Relaxed structures from a DFT study of Zn on Ge's site in GeSi3 (P-4m2)

They can include metastable forms and reference structures, such as a clean host or a free molecule. Learned potentials proposed many of the starting structures, and made any amorphous part.

A periodic cell (Ge11Si36Zn, charge -2), relaxed in r2SCAN with forces of up to 0.11 eV/Å left:
48
Lattice="-3.8855 -7.7711 -5.4926 3.8855 -7.7711 5.4926 -7.7711 3.8855 5.4926" pbc="T T T"
Zn -3.88 -7.772 -5.485
Si -1.975 -9.741 -2.751
Si -5.798 -5.807 -2.759
Si -1.975 -5.79 -2.744
Si -1.93 -11.677 -1.412
Si -5.822 -7.769 -1.432
Si -1.935 -7.766 -1.445
Si -5.83 -3.885 -1.392
Si -1.909 -3.865 -1.4
Ge -0.016 -11.685 0.036
Ge -7.761 -7.77 -0.004
Ge -3.871 -7.766 -0.019
Ge -0.012 -7.773 -0.008
Ge -7.793 -3.87 -0.024
Ge -3.867 -3.872 -0.004
Ge 0.01 -3.862 0.039
Si 0.008 -13.659 1.37
Si -3.888 -9.707 1.386
Si 0 -9.723 1.379
Si -7.791 -5.814 1.395
Si -3.887 -5.825 1.393
Si 0.004 -5.828 1.382
Si -7.793 -1.945 1.408
Si -3.87 -1.929 1.397
Si 0.004 -1.887 1.367
Si -1.942 -9.718 2.741
Si 1.92 -9.692 2.75
Si -5.839 -5.832 2.742
Si -1.941 -5.835 2.745
Si -1.91 -1.964 2.738
Si -5.826 -1.929 2.737
Si -5.812 -9.738 2.751
Si 1.922 -5.865 2.754
Si -5.888 -11.654 4.114
Si -5.856 -7.782 4.085
Si -1.952 -7.78 4.091
Si 2.021 -7.784 4.109
Si -5.827 -3.881 4.079
Si -1.958 -3.891 4.092
Si -5.832 0.015 4.084
Ge 0.031 -7.779 5.442
Ge -3.903 -7.771 5.493
Ge -3.893 -3.894 5.513
Ge 0.003 -3.897 5.491
Si 0.013 -5.856 6.883
Si -3.89 -5.841 6.915
Si -3.89 -1.937 6.907
Si -1.917 -5.8 8.24

A periodic cell (Ge11Si36Zn), relaxed in r2SCAN with forces of up to 0.15 eV/Å left:
48
Lattice="-3.8855 -7.7711 -5.4926 3.8855 -7.7711 5.4926 -7.7711 3.8855 5.4926" pbc="T T T"
Si -1.944 -9.72 -2.735
Si -5.829 -5.823 -2.741
Si -1.937 -5.811 -2.738
Si -1.948 -11.694 -1.416
Si -5.84 -7.768 -1.387
Si -1.928 -7.767 -1.402
Si -5.816 -3.872 -1.385
Si -1.932 -3.849 -1.4
Ge -7.776 -7.769 0.017
Ge -3.876 -7.761 -0.016
Ge -7.774 -3.877 -0.034
Ge -3.869 -3.873 -0.002
Si 0 -9.757 1.391
Si -3.884 -9.71 1.383
Si -7.783 -5.811 1.405
Si -3.894 -5.826 1.402
Si -0.005 -5.796 1.392
Si -7.776 -1.943 1.403
Si -3.883 -1.924 1.407
Si 0.001 -13.687 1.462
Si 0.001 -1.853 1.454
Si -5.806 -9.741 2.728
Si -1.942 -9.723 2.725
Si 1.92 -5.859 2.728
Si -5.84 -5.832 2.742
Si -1.946 -5.826 2.732
Si -5.832 -1.93 2.74
Si -1.939 -1.942 2.754
Si -5.858 -11.655 4.112
Si -5.84 -7.795 4.077
Si -1.955 -7.777 4.083
Si 1.975 -7.782 4.107
Si -5.822 -3.883 4.085
Si -1.947 -3.898 4.097
Si -5.819 0.025 4.085
Ge 0.005 -7.785 5.437
Ge -7.781 -7.864 5.476
Ge -3.897 -7.777 5.475
Ge -7.764 -3.886 5.482
Ge -3.884 -3.891 5.495
Ge 0.005 -3.895 5.481
Ge -7.762 0.088 5.481
Si 0.007 -5.854 6.879
Si -3.881 -5.842 6.904
Si -3.888 -1.952 6.912
Si -5.841 -5.814 8.211
Si -1.916 -5.803 8.22
Zn -3.885 -3.883 10.908

A periodic cell (Ge11Si36Zn, atomic moments summing to 1 μB), relaxed in r2SCAN with forces of up to 0.26 eV/Å left:
48
Lattice="-3.8855 -7.7711 -5.4926 3.8855 -7.7711 5.4926 -7.7711 3.8855 5.4926" pbc="T T T"
Si -5.813 -5.838 -2.764
Si -1.94 -9.725 -2.737
Si -1.95 -11.676 -1.402
Si -5.823 -7.779 -1.412
Si -1.939 -7.776 -1.404
Si -5.813 -3.89 -1.413
Si -1.935 -3.866 -1.407
Ge -0.015 -11.681 0.002
Ge -7.765 -7.772 -0.004
Ge -3.885 -7.77 -0.002
Ge -7.764 -3.889 -0.004
Ge -3.875 -3.887 -0.006
Si 0.035 -13.621 1.41
Si -3.898 -9.718 1.405
Si -0.008 -9.718 1.396
Si -7.767 -5.835 1.404
Si -3.888 -5.829 1.398
Si -0.008 -5.819 1.393
Si -7.766 -1.941 1.401
Si -3.876 -1.936 1.385
Si 0.035 -1.929 1.404
Si -1.95 -9.715 2.741
Si 1.922 -9.7 2.737
Si -5.827 -5.827 2.747
Si -1.948 -5.827 2.741
Si 1.915 -5.836 2.735
Si -5.817 -1.942 2.734
Si -1.923 -1.942 2.723
Si -5.846 -9.717 2.756
Si -9.704 -1.935 2.758
Si -5.814 -11.657 4.106
Si -5.842 -7.77 4.095
Si -1.958 -7.77 4.09
Si 1.97 -7.764 4.088
Si -5.825 -3.882 4.082
Si -1.95 -3.884 4.082
Si -5.823 -0.004 4.084
Ge -3.896 -7.77 5.492
Ge 0.004 -7.772 5.456
Ge -7.769 -3.88 5.481
Ge -3.889 -3.882 5.495
Ge -0.014 -3.885 5.492
Ge -7.765 0.022 5.483
Si -3.897 -5.825 6.898
Si 0.001 -5.832 6.89
Si -3.9 -1.944 6.899
Si -1.95 -5.823 8.241
Zn -3.905 -3.893 10.955

A periodic cell (Ge11Si36Zn, charge -1, atomic moments summing to 0.5 μB), relaxed in r2SCAN with forces of up to 0.16 eV/Å left:
48
Lattice="-3.8855 -7.7711 -5.4926 3.8855 -7.7711 5.4926 -7.7711 3.8855 5.4926" pbc="T T T"
Si -1.957 -9.729 -2.741
Si -5.815 -5.816 -2.749
Si -1.953 -5.803 -2.74
Si -1.94 -11.684 -1.416
Si -5.831 -7.769 -1.408
Si -1.93 -7.767 -1.421
Si -5.822 -3.878 -1.389
Si -1.922 -3.858 -1.401
Ge -0.014 -11.72 0.007
Ge -7.769 -7.77 0.007
Ge -3.873 -7.764 -0.016
Ge -7.782 -3.874 -0.029
Ge -3.868 -3.873 -0.003
Ge 0.009 -3.828 0.011
Si 0.004 -13.675 1.421
Si -3.886 -9.709 1.384
Si 0.001 -9.742 1.385
Si -7.786 -5.813 1.398
Si -3.891 -5.826 1.397
Si 0 -5.811 1.387
Si -7.784 -1.944 1.403
Si -3.878 -1.926 1.402
Si 0.003 -1.869 1.416
Si -5.809 -9.737 2.738
Si -1.942 -9.72 2.733
Si 1.926 -9.697 2.734
Si 1.921 -5.86 2.74
Si -5.84 -5.832 2.743
Si -1.944 -5.83 2.738
Si -1.927 -1.953 2.748
Si -5.83 -1.93 2.739
Si -5.87 -11.652 4.111
Si -5.848 -7.789 4.081
Si -1.953 -7.777 4.086
Si 1.995 -7.782 4.106
Si -5.825 -3.882 4.082
Si -1.953 -3.894 4.094
Si -5.826 0.021 4.084
Ge 0.017 -7.782 5.441
Ge -3.9 -7.774 5.483
Ge -7.772 -3.887 5.485
Ge -3.888 -3.893 5.505
Ge 0.004 -3.896 5.486
Si 0.009 -5.854 6.88
Si -3.885 -5.841 6.908
Si -3.89 -1.945 6.908
Si -1.916 -5.801 8.23
Zn -3.882 -3.888 10.949

A periodic cell (Ge11Si36Zn, charge +2), relaxed in r2SCAN:
48
Lattice="-3.8855 -7.7711 -5.4926 3.8855 -7.7711 5.4926 -7.7711 3.8855 5.4926" pbc="T T T"
Zn -3.864 -7.771 -5.416
Si -1.926 -9.723 -2.68
Si -5.844 -5.82 -2.701
Si -1.934 -5.808 -2.688
Si -1.921 -11.673 -1.351
Si -5.833 -7.768 -1.363
Si -1.926 -7.762 -1.354
Si -5.893 -3.873 -1.366
Si -1.972 -3.86 -1.347
Ge -3.881 -11.665 0.009
Ge -3.882 -7.754 0.012
Ge -7.896 -3.883 0.033
Ge -3.929 -3.873 0.033
Ge -0.004 -3.821 0.002
Si -3.879 -9.711 1.399
Si 0.01 -9.731 1.424
Si -7.801 -5.836 1.423
Si -3.894 -5.821 1.43
Si -0.001 -5.799 1.424
Si -7.8 -1.928 1.419
Si -3.876 -1.934 1.432
Si -0.002 -13.604 1.524
Si 0.021 -1.938 1.522
Si -5.85 -9.705 2.69
Si -1.94 -9.735 2.738
Si -5.845 -5.83 2.744
Si -5.841 -1.938 2.736
Si -1.934 -5.819 2.751
Si -1.944 -1.947 2.784
Si -5.9 -11.677 3.974
Si 2.021 -7.763 3.981
Si -5.818 -7.785 4.077
Si -1.893 -7.782 4.072
Si -5.832 -3.882 4.085
Si -1.94 -3.895 4.126
Si -5.852 0.007 4.088
Ge -3.848 -7.802 5.447
Ge -7.736 -7.841 5.5
Ge 0.113 -7.784 5.478
Ge -7.749 -3.878 5.501
Ge -3.9 -3.897 5.482
Ge -3.908 0.015 5.476
Si -3.889 -5.862 6.85
Si 0.029 -5.834 6.894
Si -3.894 -1.931 6.856
Si -5.799 -5.869 8.206
Si -1.952 -5.867 8.175
Si -5.811 -1.901 8.204

A periodic cell (Ge11Si36Zn, charge +2, atomic moments summing to 1 μB), relaxed in r2SCAN:
48
Lattice="-3.8855 -7.7711 -5.4926 3.8855 -7.7711 5.4926 -7.7711 3.8855 5.4926" pbc="T T T"
Si -1.942 -9.719 -2.745
Si -5.835 -5.835 -2.744
Si -1.942 -11.666 -1.382
Si -5.828 -7.778 -1.393
Si -1.942 -7.777 -1.392
Si -5.841 -3.878 -1.39
Si -1.957 -3.877 -1.396
Ge -3.886 -7.768 -0.007
Ge -7.795 -3.892 0.01
Ge -3.894 -3.891 -0.005
Zn -0.002 -0.012 0.007
Si -0.004 -13.581 1.449
Si -3.886 -9.713 1.404
Si 0 -9.709 1.424
Si -7.775 -5.84 1.412
Si -3.888 -5.832 1.404
Si 0 -5.824 1.413
Si 0.002 -1.964 1.445
Si -7.771 -1.934 1.404
Si -3.882 -1.946 1.4
Si -5.838 -9.702 2.729
Si -1.945 -9.719 2.742
Si -5.828 -5.829 2.735
Si -1.941 -5.823 2.734
Si -9.706 -1.953 2.742
Si -5.826 -1.947 2.725
Si -1.946 -1.945 2.739
Si -5.83 -11.656 4.061
Si -5.816 -7.771 4.086
Si -1.933 -7.77 4.083
Si 1.937 -7.758 4.056
Si -5.824 -3.886 4.079
Si -1.941 -3.896 4.096
Si -5.824 -0.005 4.078
Ge -7.758 -7.786 5.472
Ge -3.872 -7.775 5.477
Ge 0.02 -7.77 5.489
Ge -7.76 -3.883 5.469
Ge -3.887 -3.883 5.474
Ge -0.006 -3.877 5.486
Ge -7.769 0.016 5.453
Ge -3.89 0.004 5.48
Si -3.882 -5.829 6.879
Si 0.004 -5.818 6.898
Si -3.884 -1.945 6.88
Si -5.811 -5.844 8.218
Si -1.951 -5.837 8.218
Si -5.819 -1.914 8.213

A periodic cell (Ge11Si36Zn, charge +1, atomic moments summing to 0.5 μB), relaxed in r2SCAN:
48
Lattice="-3.8855 -7.7711 -5.4926 3.8855 -7.7711 5.4926 -7.7711 3.8855 5.4926" pbc="T T T"
Si -1.931 -9.726 -2.711
Si -5.832 -5.83 -2.73
Si -1.928 -5.818 -2.717
Si -1.937 -11.691 -1.39
Si -5.834 -7.774 -1.38
Si -1.93 -7.771 -1.381
Si -5.858 -3.88 -1.383
Si -1.956 -3.862 -1.378
Ge -3.881 -7.765 -0.003
Ge -7.832 -3.892 0.001
Ge -3.904 -3.883 0.01
Zn -0.006 -0.003 -0.002
Si -3.883 -9.721 1.389
Si 0.004 -9.748 1.402
Si -7.788 -5.836 1.412
Si -3.893 -5.832 1.41
Si -0.003 -5.809 1.402
Si -7.782 -1.941 1.404
Si -3.876 -1.937 1.411
Si 0.01 -13.637 1.488
Si 0.016 -1.914 1.485
Si -5.836 -9.719 2.703
Si -1.942 -9.732 2.728
Si -5.839 -5.837 2.738
Si -1.941 -5.831 2.735
Si -5.832 -1.942 2.73
Si -1.941 -1.949 2.763
Si -5.867 -11.669 4.032
Si 1.998 -7.779 4.029
Si -5.825 -7.793 4.076
Si -1.914 -7.785 4.076
Si -5.828 -3.89 4.077
Si -1.943 -3.905 4.101
Si -5.836 0.005 4.081
Ge -7.76 -7.847 5.478
Ge -3.865 -7.794 5.456
Ge 0.063 -7.785 5.459
Ge -7.758 -3.888 5.483
Ge -3.893 -3.896 5.477
Ge 0.002 -3.898 5.483
Ge -3.899 0.004 5.484
Ge -7.77 0.062 5.479
Si -3.885 -5.853 6.865
Si 0.018 -5.843 6.884
Si -3.895 -1.948 6.872
Si -5.821 -5.851 8.199
Si -1.94 -5.846 8.193
Si -5.832 -1.94 8.203

A periodic cell (Ge11Si36Zn, charge +1, atomic moments summing to 1.5 μB), relaxed in r2SCAN:
48
Lattice="-3.8855 -7.7711 -5.4926 3.8855 -7.7711 5.4926 -7.7711 3.8855 5.4926" pbc="T T T"
Zn -3.885 -7.783 -5.458
Si -1.95 -9.723 -2.749
Si -5.83 -5.831 -2.747
Si -1.94 -11.659 -1.386
Si -5.824 -7.778 -1.41
Si -1.943 -7.776 -1.407
Si -5.841 -3.881 -1.401
Si -1.954 -3.883 -1.4
Ge -3.885 -7.767 -0.007
Ge -7.794 -3.889 0.016
Ge -3.895 -3.889 0
Si -0.003 -13.576 1.415
Si -3.886 -9.71 1.399
Si 0.003 -9.701 1.413
Si -7.776 -5.841 1.405
Si -3.886 -5.832 1.399
Si 0.002 -5.83 1.406
Si 0.002 -1.972 1.412
Si -7.772 -1.935 1.402
Si -3.881 -1.947 1.398
Si -5.838 -9.702 2.738
Si -1.943 -9.716 2.744
Si -5.828 -5.829 2.739
Si -1.94 -5.826 2.74
Si -1.94 -1.951 2.738
Si -9.715 -1.946 2.74
Si -5.825 -1.947 2.733
Si -5.831 -11.653 4.061
Si -5.822 -7.767 4.087
Si -1.934 -7.771 4.08
Si 1.945 -7.761 4.058
Si -5.827 -3.887 4.078
Si -1.944 -3.893 4.091
Si -5.826 -0.006 4.077
Ge -7.762 -7.766 5.49
Ge -3.874 -7.775 5.484
Ge 0.021 -7.771 5.497
Ge -7.765 -3.881 5.477
Ge -3.89 -3.887 5.483
Ge -0.008 -3.879 5.494
Ge -7.769 -0.003 5.47
Ge -3.885 0.002 5.478
Si -3.883 -5.832 6.88
Si 0.003 -5.82 6.896
Si -3.883 -1.942 6.877
Si -5.812 -5.841 8.23
Si -1.953 -5.835 8.23
Si -5.818 -1.919 8.224

A periodic cell (Ge23Si72Zn), relaxed in r2SCAN with forces of up to 0.14 eV/Å left:
96
Lattice="7.7711 0 -10.9852 3.8855 11.6566 -5.4926 7.7711 3.8855 10.9852" pbc="T T T"
Si 9.749 9.754 -13.78
Si 9.741 7.775 -12.419
Si 9.72 11.669 -12.401
Si 13.601 11.662 -12.397
Ge 11.661 7.772 -10.992
Ge 11.654 11.654 -10.991
Si 7.752 1.881 -9.569
Si 7.773 5.805 -9.604
Si 11.651 5.822 -9.59
Si 7.788 9.697 -9.616
Si 11.663 9.715 -9.587
Si 15.539 13.595 -9.605
Si 9.704 5.82 -8.252
Si 9.708 9.714 -8.252
Si 5.823 1.973 -8.232
Si 9.685 1.954 -8.24
Si 13.605 9.712 -8.243
Si 5.811 3.885 -6.878
Si 9.713 3.884 -6.893
Si 5.837 7.759 -6.909
Si 9.706 7.772 -6.917
Si 13.6 7.767 -6.907
Si 5.813 11.559 -6.882
Si 9.716 11.649 -6.893
Si 13.609 11.659 -6.899
Ge 7.763 3.885 -5.496
Ge 11.652 3.891 -5.5
Ge 3.9 7.804 -5.496
Ge 7.77 7.771 -5.501
Ge 11.643 7.777 -5.524
Ge 7.753 11.644 -5.5
Ge 11.665 11.653 -5.499
Ge 15.558 11.662 -5.5
Si 3.863 1.92 -4.072
Si 7.765 1.941 -4.092
Si 3.885 5.833 -4.081
Si 7.768 5.829 -4.095
Si 11.639 5.849 -4.119
Si 3.975 9.736 -4.102
Si 7.796 9.708 -4.086
Si 11.665 9.71 -4.102
Si 15.541 9.713 -4.099
Si 11.659 13.605 -4.103
Si 15.563 13.62 -4.115
Si 9.714 1.941 -2.758
Si 9.708 5.828 -2.76
Si 13.555 5.823 -2.781
Si 9.73 9.707 -2.75
Si 13.602 9.706 -2.755
Si 13.614 13.605 -2.769
Si 5.814 1.935 -2.746
Si 5.829 5.833 -2.749
Si 5.853 9.704 -2.732
Si 1.925 3.858 -1.398
Si 5.814 3.882 -1.406
Si 9.711 3.889 -1.413
Si 13.635 3.901 -1.441
Si 5.849 7.763 -1.388
Si 9.723 7.767 -1.408
Si 13.6 7.754 -1.416
Si 9.716 11.657 -1.414
Si 13.607 11.658 -1.424
Ge 3.874 3.876 -0.008
Ge 7.769 3.887 -0.018
Ge 11.676 3.898 -0.044
Zn 15.497 3.942 -0.037
Ge 15.524 7.736 0.003
Ge 7.79 7.769 0.006
Ge 11.659 7.769 -0.007
Ge 7.766 11.653 -0.018
Ge 11.662 11.658 -0.018
Ge 15.557 11.652 -0.035
Si 3.865 1.933 1.402
Si 7.777 5.826 1.397
Si 11.666 5.824 1.391
Si 7.78 9.722 1.4
Si 11.659 9.718 1.393
Si 11.652 13.596 1.39
Si 5.823 1.938 2.728
Si 5.828 5.822 2.732
Si 9.722 5.828 2.736
Si 9.721 9.729 2.745
Si 13.599 9.709 2.736
Si 9.697 13.621 2.721
Si 13.612 13.581 2.709
Si 5.823 3.882 4.079
Si 9.718 3.888 4.076
Si 9.715 7.775 4.082
Si 9.727 11.682 4.083
Ge 7.77 3.88 5.478
Ge 11.651 3.883 5.485
Ge 7.77 7.766 5.484
Ge 11.636 7.782 5.511
Si 7.75 5.821 6.89
Si 9.711 9.711 8.229
Si 9.664 5.786 8.265

A periodic cell (Ge23Si72Zn, charge -1, atomic moments summing to 0.5 μB), relaxed in r2SCAN with forces of up to 0.13 eV/Å left:
96
Lattice="7.7711 0 -10.9852 3.8855 11.6566 -5.4926 7.7711 3.8855 10.9852" pbc="T T T"
Si 9.747 9.734 -13.765
Si 9.722 7.778 -12.41
Si 9.717 11.669 -12.399
Si 13.598 11.66 -12.405
Ge 7.758 3.865 -10.962
Ge 11.657 7.775 -10.995
Ge 11.658 11.659 -10.995
Si 7.764 1.889 -9.588
Si 7.772 5.828 -9.596
Si 11.653 5.83 -9.589
Si 7.773 9.711 -9.601
Si 11.657 9.721 -9.585
Si 15.543 13.591 -9.594
Si 5.843 9.715 -8.251
Si 5.842 1.966 -8.24
Si 9.684 1.962 -8.239
Si 9.709 5.828 -8.246
Si 9.707 9.713 -8.249
Si 13.603 9.711 -8.244
Si 5.813 3.886 -6.885
Si 9.722 3.891 -6.887
Si 5.826 7.771 -6.901
Si 9.707 7.776 -6.903
Si 13.601 7.771 -6.895
Si 5.803 11.603 -6.868
Si 9.72 11.654 -6.891
Si 13.607 11.658 -6.895
Ge 3.877 3.887 -5.478
Ge 7.766 3.888 -5.497
Ge 11.656 3.891 -5.486
Ge 3.892 7.79 -5.483
Ge 7.766 7.775 -5.498
Ge 11.646 7.778 -5.508
Ge 7.762 11.652 -5.511
Ge 11.666 11.659 -5.497
Ge 15.555 11.662 -5.499
Si 3.867 1.931 -4.077
Si 7.766 1.946 -4.089
Si 3.88 5.83 -4.089
Si 7.769 5.834 -4.09
Si 11.651 5.849 -4.1
Si 3.936 9.745 -4.115
Si 7.775 9.72 -4.088
Si 11.664 9.718 -4.092
Si 15.545 9.719 -4.093
Si 11.656 13.606 -4.089
Si 15.56 13.619 -4.105
Si 9.714 1.942 -2.754
Si 9.711 5.829 -2.752
Si 13.569 5.812 -2.755
Si 9.717 9.708 -2.755
Si 13.613 13.6 -2.76
Si 5.819 1.94 -2.746
Si 1.944 5.822 -2.747
Si 5.824 5.83 -2.749
Si 5.828 9.701 -2.745
Si 13.605 9.704 -2.748
Si 1.92 3.869 -1.392
Si 5.816 3.888 -1.4
Si 9.708 3.889 -1.401
Si 13.639 3.89 -1.405
Si 5.845 7.769 -1.391
Si 9.721 7.773 -1.4
Si 13.608 7.757 -1.405
Si 9.715 11.653 -1.406
Si 13.601 11.658 -1.409
Ge 3.872 3.879 -0.006
Ge 7.765 3.886 -0.01
Ge 11.671 3.893 -0.04
Zn 15.519 3.913 -0.024
Ge 7.783 7.767 0.008
Ge 11.664 7.764 -0.002
Ge 7.759 11.655 -0.019
Ge 11.657 11.663 -0.002
Ge 15.553 11.66 -0.019
Si 3.864 1.936 1.404
Si 7.777 5.827 1.407
Si 11.67 5.82 1.399
Si 7.778 9.723 1.401
Si 11.657 9.716 1.399
Si 11.654 13.603 1.413
Si 5.816 1.937 2.735
Si 5.827 5.825 2.741
Si 9.726 5.826 2.742
Si 9.717 9.722 2.749
Si 13.6 9.712 2.743
Si 9.694 13.621 2.738
Si 5.825 3.883 4.088
Si 9.715 3.886 4.086
Si 9.714 7.774 4.092
Si 9.728 11.675 4.088
Ge 7.77 3.881 5.489
Ge 11.658 3.885 5.485
Ge 7.771 7.762 5.497
Si 7.759 5.82 6.908
Si 9.693 5.793 8.265

A periodic cell (Ge23Si72Zn, charge +1, atomic moments summing to 0.5 μB), relaxed in r2SCAN:
96
Lattice="7.7711 0 -10.9852 3.8855 11.6566 -5.4926 7.7711 3.8855 10.9852" pbc="T T T"
Si 9.739 7.769 -12.402
Si 9.723 11.671 -12.393
Si 13.598 11.668 -12.395
Zn 7.754 0.063 -10.961
Ge 7.76 3.885 -10.97
Ge 11.659 7.78 -10.985
Ge 11.655 11.659 -10.983
Si 7.751 1.911 -9.568
Si 7.779 5.826 -9.589
Si 11.655 5.827 -9.584
Si 7.793 9.701 -9.607
Si 11.662 9.72 -9.579
Si 15.539 13.594 -9.598
Si 5.825 1.98 -8.22
Si 9.689 1.968 -8.23
Si 5.828 5.829 -8.241
Si 9.711 5.831 -8.239
Si 9.709 9.715 -8.237
Si 13.602 9.713 -8.239
Si 13.606 13.595 -8.239
Si 5.818 3.891 -6.87
Si 9.717 3.894 -6.883
Si 5.839 7.759 -6.898
Si 9.713 7.771 -6.895
Si 13.602 7.771 -6.902
Si 5.801 11.586 -6.917
Si 9.704 11.652 -6.89
Si 13.599 11.655 -6.893
Ge 7.771 3.889 -5.484
Ge 11.664 3.891 -5.488
Ge 3.889 7.773 -5.495
Ge 7.771 7.77 -5.49
Ge 11.658 7.776 -5.5
Ge 7.729 11.655 -5.491
Ge 11.652 11.656 -5.491
Ge 15.548 11.654 -5.498
Si 3.879 1.923 -4.074
Si 7.768 1.943 -4.084
Si 3.886 5.815 -4.071
Si 7.774 5.828 -4.084
Si 11.653 5.836 -4.095
Si 3.92 9.692 -4.106
Si 7.779 9.71 -4.088
Si 11.662 9.713 -4.093
Si 15.542 9.708 -4.093
Si 11.657 13.602 -4.093
Si 15.553 13.6 -4.102
Si 13.6 5.828 -2.754
Si 9.72 9.712 -2.751
Si 13.602 9.71 -2.752
Si 13.606 13.603 -2.761
Si 17.497 13.633 -2.773
Si 5.818 1.942 -2.737
Si 5.83 5.833 -2.741
Si 9.72 5.83 -2.744
Si 5.83 9.723 -2.747
Si 17.48 9.716 -2.75
Si 1.935 3.867 -1.387
Si 5.831 3.884 -1.394
Si 9.727 3.886 -1.408
Si 13.622 3.864 -1.45
Si 5.836 7.768 -1.393
Si 9.722 7.773 -1.404
Si 13.606 7.764 -1.401
Si 9.714 11.656 -1.414
Si 13.605 11.656 -1.418
Ge 3.882 3.885 -0.002
Ge 7.784 3.888 -0.002
Ge 11.695 3.892 -0.007
Ge 7.782 7.774 0
Ge 11.659 7.772 -0.004
Ge 11.661 11.65 -0.017
Ge 7.77 11.651 -0.013
Ge 15.549 11.662 -0.025
Si 3.862 1.94 1.407
Si 7.775 5.83 1.401
Si 11.672 5.832 1.401
Si 7.776 9.717 1.4
Si 11.661 9.715 1.399
Si 11.663 13.589 1.381
Si 5.822 1.941 2.732
Si 5.827 5.828 2.739
Si 9.721 5.827 2.738
Si 9.718 9.713 2.743
Si 9.718 13.588 2.722
Si 13.61 13.581 2.716
Si 5.826 3.885 4.079
Si 9.719 3.887 4.08
Si 9.718 7.769 4.085
Si 9.72 11.652 4.088
Ge 7.771 3.88 5.481
Ge 11.652 3.885 5.49
Ge 7.771 7.77 5.484
Ge 11.639 7.777 5.512
Si 7.769 5.824 6.883
Si 9.68 5.811 8.256

A periodic cell (Ge23Si72Zn, charge -2), relaxed in r2SCAN:
96
Lattice="7.7711 0 -10.9852 3.8855 11.6566 -5.4926 7.7711 3.8855 10.9852" pbc="T T T"
Si 9.746 9.698 -13.741
Si 9.705 7.773 -12.39
Si 9.715 11.658 -12.409
Si 13.588 11.653 -12.413
Ge 7.778 7.771 -10.981
Ge 11.657 7.765 -10.989
Ge 7.787 11.659 -10.984
Ge 11.653 11.655 -10.992
Ge 7.771 3.872 -10.943
Si 7.77 1.888 -9.611
Si 7.765 5.836 -9.584
Si 11.651 5.824 -9.579
Si 7.766 9.711 -9.591
Si 11.656 9.71 -9.585
Si 15.547 13.586 -9.587
Si 5.86 1.963 -8.245
Si 9.683 1.959 -8.247
Si 5.832 5.84 -8.226
Si 9.707 5.828 -8.232
Si 5.846 9.745 -8.231
Si 9.71 9.726 -8.244
Si 13.6 9.716 -8.238
Si 5.818 3.89 -6.894
Si 9.728 3.88 -6.888
Si 5.812 7.79 -6.892
Si 9.705 7.782 -6.904
Si 13.599 7.771 -6.894
Si 5.772 11.654 -6.865
Si 9.718 11.659 -6.88
Si 13.616 11.661 -6.893
Ge 3.891 3.886 -5.485
Ge 7.772 3.89 -5.496
Ge 11.658 3.895 -5.474
Ge 3.886 7.785 -5.454
Ge 7.763 7.777 -5.492
Ge 11.644 7.775 -5.5
Ge 7.75 11.656 -5.52
Ge 11.671 11.656 -5.494
Ge 15.559 11.659 -5.487
Si 3.877 1.947 -4.092
Si 7.769 1.942 -4.092
Si 3.879 5.823 -4.091
Si 7.764 5.83 -4.087
Si 11.666 5.846 -4.082
Si 7.755 9.724 -4.089
Si 11.656 9.712 -4.086
Si 15.544 9.711 -4.083
Si 3.884 9.767 -4.123
Si 11.657 13.599 -4.087
Si 15.558 13.61 -4.089
Si 5.795 9.697 -2.758
Si 1.957 1.91 -2.734
Si 5.825 1.937 -2.748
Si 9.715 1.947 -2.75
Si 1.945 5.82 -2.733
Si 5.821 5.83 -2.738
Si 9.712 5.826 -2.747
Si 13.588 5.804 -2.73
Si 9.704 9.714 -2.748
Si 13.599 9.706 -2.736
Si 13.608 13.601 -2.75
Si 1.921 3.869 -1.402
Si 5.814 3.881 -1.402
Si 9.71 3.885 -1.392
Si 13.65 3.885 -1.374
Si 5.841 7.777 -1.397
Si 9.718 7.769 -1.4
Si 13.617 7.759 -1.395
Si 9.709 11.658 -1.402
Si 13.601 11.658 -1.4
Ge 3.869 3.879 0
Ge 7.759 3.885 -0.003
Ge 11.674 3.886 -0.028
Zn 15.539 3.885 -0.001
Ge 7.777 7.763 0.012
Ge 11.665 7.767 0.003
Ge 7.749 11.654 -0.015
Ge 11.655 11.662 0.005
Si 3.869 1.93 1.404
Si 7.779 5.821 1.415
Si 11.674 5.816 1.405
Si 7.775 9.716 1.404
Si 11.662 9.713 1.408
Si 11.658 13.599 1.421
Si 5.819 1.946 2.743
Si 5.827 5.824 2.749
Si 9.729 5.825 2.749
Si 9.717 9.724 2.754
Si 9.699 13.629 2.754
Si 5.83 3.884 4.1
Si 9.722 3.884 4.097
Si 9.717 7.773 4.092
Si 9.733 11.673 4.092
Ge 7.776 3.885 5.503
Ge 7.772 7.763 5.499
Si 7.771 5.826 6.916

A periodic cell (Ge11Si36Zn, charge -1, net moment 1 μB), relaxed in HSE06 with forces of up to 0.11 eV/Å left:
48
Lattice="-3.8855 -7.7711 -5.4926 3.8855 -7.7711 5.4926 -7.7711 3.8855 5.4926" pbc="T T T"
Si -1.944 -9.726 -2.736
Si -5.825 -5.821 -2.739
Si -1.937 -5.811 -2.737
Si -1.944 -11.684 -1.413
Si -5.836 -7.77 -1.397
Si -1.933 -7.769 -1.408
Si -5.818 -3.877 -1.391
Si -1.932 -3.86 -1.402
Ge -0.007 -11.717 -0.005
Ge -3.879 -7.765 -0.011
Ge -7.772 -3.88 -0.028
Ge -3.873 -3.877 0.002
Si 0.004 -13.654 1.442
Si -3.883 -9.71 1.38
Si 0 -9.743 1.385
Si -7.777 -5.816 1.394
Si -3.889 -5.828 1.396
Si -0.006 -5.807 1.387
Si -7.773 -1.946 1.393
Si -3.881 -1.928 1.395
Si 0.001 -1.887 1.44
Si -5.808 -9.736 2.732
Si -1.943 -9.719 2.734
Si 1.928 -9.699 2.73
Si 1.922 -5.853 2.733
Si -5.837 -5.83 2.744
Si -1.947 -5.829 2.742
Si -5.829 -1.932 2.741
Si -1.941 -1.949 2.757
Si -5.847 -11.654 4.098
Si -5.837 -7.789 4.076
Si -1.957 -7.777 4.086
Si 1.967 -7.777 4.095
Si -5.825 -3.882 4.083
Si -1.951 -3.894 4.097
Si -5.825 0.019 4.081
Ge 0.004 -7.778 5.448
Ge -3.898 -7.771 5.487
Ge -7.769 -3.886 5.487
Ge -3.889 -3.891 5.5
Ge 0.003 -3.894 5.488
Ge -3.89 0 5.502
Ge -7.765 0.056 5.493
Si -3.883 -5.836 6.899
Si 0.009 -5.85 6.875
Si -3.887 -1.946 6.9
Si -1.917 -5.806 8.225
Zn -3.883 -3.888 10.939
